DFT results

| crystal | space group | method | incompressibility [GPa] | lab value |
|---|---|---|---|---|
| As3AuTi2 | P-4m2 | PBEsol | 132 | - |
| Cu2MgSiSe2Te2 | C2 | PET-OMat-S (machine-learned potential) | 53 | - |
| CHf2N5V4 | P3m1 | PBEsol | 302 | - |
| hcp calcium metal | P6_3/mmc | r2SCAN | 18 | Ca (Fm-3m): bulk modulus 17.5 GPa (298 K) |
| AlCu2InO4 | P2/m | r2SCAN | 162 | - |
| Al2Si4W3 | C2 | PBEsol | 213 | - |
| InSSc2 | R-3m | PET-OMat-S (machine-learned potential) | 72 | - |
| As3GaIn4P2 | R3m | PET-MAD-S 1.6 (machine-learned potential) | 60 | - |